Simulation summary

crystal & case & method & remark & result \\
\hline
reaction Ni(Cp)* → Ni* + (Cp)* on Al/Ni-terminated NiAl(110) & - & optB88-vdW//rev-vdW-DF2 & the same calculation in rev-vdW-DF2 missed its lab check & activation barrier from the adsorbed reactant 1.74 eV \\
fluorinated alpha-Al$_2$O$_3$(0001), 15.3 F/nm² & reaction Al* + 3 F* + 2 SiBr4(g) → Al vacancy + AlFBr2(g) + 2 SiFBr3(g) at a top Al atom (originally bonded to 3 O and 3 F), surface area of 1.37 nm² per cell & HSE06-D3(BJ)//r²SCAN+rVV10 & r2SCAN+rVV10 missed its lab check on which materials etch & overall reaction energy per atom removed 4.07 eV \\
Ba/Ta co-substituted Pca2₁ ZrO$_2$ (Ba on 3.12% of cation sites, Ta on 6.25% of cation sites) & zero stress, one Zr$_{29}$Ta$_2$BaO$_{64}$ special quasirandom structure (SQS) & PBEsol & not checked against measurements & lattice constant a 5.272 Å; lattice constant b 5.068 Å; lattice constant c 5.089 Å \\
ligand redistribution MoOF$_4$(g) + SiH$_2$Cl$_2$(g) → MoOClF$_3$(g) + SiH$_2$ClF(g) & - & transition-state theory with Eckart tunneling on r²SCAN-D4//ωB97X-D3(BJ) & not checked against measurements & log10 of the rate constant in cm³ molecule⁻¹ s⁻¹ (100 °C, high-pressure limit) -22.2; log10 of the rate constant in cm³ molecule⁻¹ s⁻¹ (200 °C, high-pressure limit) -20.5; log10 of the rate constant in cm³ molecule⁻¹ s⁻¹ (300 °C, high-pressure limit) -19.4; log10 of the rate constant in cm³ molecule⁻¹ s⁻¹ (400 °C, high-pressure limit) -18.6 \\
the aqueous cleavage of the Ga-N bond of [Ga(OH)3-NH2]⁻ (a cluster model of GaN in an alkali) by HF & 3 further explicit waters, etchant at 1 mol/L, a path on which the metal first binds the new group & PBE0-D3(BJ)/SMD//B3LYP-D4 & this method missed its lab check; includes the metal's uptake of water; the metal may hold too few waters & Gibbs energy of the reactant complex relative to the separated reactants (25 °C) -64.5 kJ/mol; Gibbs energy of the first transition state relative to the separated reactants (Ga-F forms, 25 °C) -48.2 kJ/mol; Gibbs energy of the intermediate relative to the separated reactants (with the bond whole and a new group other than water on the metal, 25 °C) -73.0 kJ/mol; Gibbs energy of the second transition state relative to the separated reactants (Ga-N breaks, 25 °C) -57.7 kJ/mol; Gibbs energy of the product complex relative to the separated reactants (25 °C) -65.7 kJ/mol \\
OH-terminated amorphous HfO$_2$ (6.7 OH nm⁻²) & full inhibitor layer of pyrrole (bound by pyrrole + OH* → C4H4N* + H2O), 1.19 nm² supercell, coverage of 3.3 molecules/nm² & ωB97M-V//r²SCAN+rVV10 & r2SCAN+rVV10 missed its lab check on layers' densities and losses; one patch of a glass that a learned potential made; the full layer is unfavourable at 200 °C and 100 Pa & mean reaction energy per molecule 0.40 eV; reaction energy of putting back the most weakly held molecule 0.46 eV \\
first transition state in the aqueous cleavage of the Ge-Ge bond of Ge(OH)2-Ge on an edge of a ten-atom cage cut from germanium and capped with H, as on a (100) face (a cluster model of germanium) by HF & 3 further explicit waters, etchant at 1 mol/L, associative path; at this point: Ge-F forms and 2 H transfers & ωB97M-V/SMD//B3LYP-D4 & - & Ge-Ge Wiberg bond order (bond to the leaving group) 0.91; intrinsic atomic orbital charge on the central Ge 0.95 e; intrinsic atomic orbital charge on the leaving Ge 0.02 e; Ge-F Wiberg bond order (forming bond) 0.25 \\
Σ9 (114)[1-10] symmetric tilt grain boundary in bcc W & - & r²SCAN + Landauer transport & this method missed its lab check; may not be converged & specific resistance 1.32 fΩ m²; mean electron reflection probability 53.5 %; Landauer conductance per area 0.4045 ×10¹⁵ S/m² \\
gaseous Co(CH2CHCH2)(CO)3 & - & ωB97M-V//PBE0-D3(BJ) & - & ground-state spin multiplicity 1 \\
gaseous BiPh & name: phenylbismuth & ωB97X-D3(BJ) & - & zero-point energy 2.454 eV \\
adsorbed SiCl$_4$ on Si–Ti-terminated C54-TiSi$_2$(131) (lattice constants ordered a < b < c) & - & rev-vdW-DF2 & - & shortest bond from adsorbate Cl to surface Ti 2.69 Å; longest Cl-Si bond length within the adsorbate 2.09 Å \\
bare Si(100) with asymmetric dimers in a p(2×2) arrangement & reaction Hf(NEtMe)4 → Hf(NEtMe)3* + NEtMe* (dissociative adsorption), A = 1.18 nm² per surface cell & RPBE//r²SCAN+rVV10 & not checked against measurements; other bonds change too & reaction energy (from the separated reactants to the product) -0.68 eV \\
SiO$_2$/4H-SiC(11$\bar{2}$0) & C atom (bonded to 1 C at 1.47 Å and 3 Si at 1.79 to 1.82 Å; bonded to the added C; 7.3 Å into the 4H-SiC from the interface) at interstitial C (charge -2; 6.5 Å into the 4H-SiC from the interface) in a stack & PBEsol ΔSCF on HSE06 geometries & atoms' shifts narrowly missed their lab check; one small model of the interface & core-level C 1s binding-energy shift (relative to the mean line inside the 4H-SiC without the defect) -1.55 eV; initial-state part of the C 1s shift (relative to the mean line inside the 4H-SiC without the defect) -1.55 eV; final-state (screening) part of the C 1s shift (relative to the mean line inside the 4H-SiC without the defect) 0.00 eV \\
monoclinic (P21/c) HfO2 with Ce on 6.25% of the cation sites & stress-free, one quasi-random Hf30Ce2O64 cell & r²SCAN+rVV10 & not checked against measurements & mean optical permittivity 4.71 \\
reaction Ta(N(CH3)2)2* → Ta(CH3NCH2)(N(CH3)2)* + H* on N-terminated ε-TaN(10-11) & - & r²SCAN+rVV10//rev-vdW-DF2 & the same calculation in rev-vdW-DF2 missed its lab check; the barrier may be too low, as DFT didn't follow the whole path & activation barrier from the adsorbed reactant 0.50 eV \\
Si at the coincidence interface of Rh(111) with Ta-terminated WC-type TaN(0001) & substituting on the most open Rh site, one solute atom per 1.00 nm², matched at 16:13 surface cells, rotated by 13.9°, TaN strained by 1.5% and 1.5% & r2SCAN & not checked against measurements; an idealized interface, with no sites tried inside the TaN & segregation energy from a substitutional site in bulk Rh (negative if bound) 0.27 eV \\